Simulation summary

trigonal CdPbSSe(11$\bar{2}$0) surface (space group P3m1), d$_{slab}$ = 8.1 Å; HSE06@PBE; ionization potential (IP) 5.87 eV
trigonal ordered Hg$_{0.5}$Zn$_{0.5}$Se(11$\bar{2}$0) surface (space group P3m1), d$_{slab}$ = 6.2 Å; RPBE; ionization potential (IP) 5.59 eV
AgBiS2 (space group R-3m), (11-20) surface, 8.0 Å film; DFT (PBE); ionization potential (IP) 4.65 eV
HfOS (space group P213), (001) surface, 11.3 Å film; DFT (PBEsol); ionization potential (IP) 5.16 eV
rhombohedral ordered Ga$_{0.5}$Al$_{0.5}$P$_{0.5}$Sb$_{0.5}$(11$\bar{2}$0) surface (space group R3m), d$_{slab}$ = 8.2 Å; rSCAN; ionization potential (IP) 5.29 eV
tetragonal Bi$_2$O$_2$Se(101) surface (space group I4/mmm), d$_{slab}$ = 3.7 Å; DFT-LDA; ionization potential (IP) 5.30 eV [experiment: Bi2O2Se (I4/mmm): ionisation energy 5.1 eV (n-type, valence band level)]
cesium iodide CsI, (001) slab, thickness t ≈ 12 Å; HSE06@PBE; ionization potential (IP) 6.09 eV
aluminum nitride AlN, (10$\bar{1}$0) slab, d$_{slab}$ = 16.3 Å; DFT (PBE); ionization potential (IP) 5.63 eV [experiment: AlN (P63mc): ionisation energy 9.5 eV (air-exposed epitaxial film, unchanged after sputter and anneal, synchrotron ARUPS)]
CaC$_2$-II(010) surface, d$_{slab}$ = 4.1 Å; r2SCAN meta-GGA; ionization potential (IP) 6.14 eV
orthorhombic magnesium zinc telluride MgZn$_2$Te$_3$(100) surface (space group Imm2), d$_{slab}$ = 8.7 Å; WC; ionization potential (IP) 5.44 eV
2H delafossite InCuO$_2$(11$\bar{2}$0) surface, d$_{slab}$ = 6.6 Å; r²SCAN+D3(BJ); ionization potential (IP) 4.72 eV
rhombohedral aluminum sulfide Al$_2$S$_3$(10$\bar{1}$1) surface (space group R$\bar{3}$c), d$_{slab}$ = 7.5 Å; PBE+D3; ionization potential (IP) 6.82 eV
orthorhombic TiSiO$_4$(100) surface (space group Cmmm), d$_{slab}$ = 12.6 Å; DFT (PBEsol); ionization potential (IP) 7.62 eV
orthorhombic ordered WS$_{1.5}$Te$_{0.5}$ (space group Pmn2$_1$), isolated sheet, 3L; PBE+D3(BJ) (remark: doubtful); ionization potential (IP) 5.72 eV
cadmoselite (CdSe), (11$\bar{2}$0) slab, d$_{slab}$ = 6.5 Å; DFT (PBE); ionization potential (IP) 5.80 eV [experiment: CdSe (wurtzite, P63mc): ionisation energy 6.62 eV (photothreshold)]
rhodium sulfide Rh$_2$S$_3$, (0001) slab, thickness ~8 Å, Al replacing the outermost Rh atoms; WC; ionization potential (IP) 6.07 eV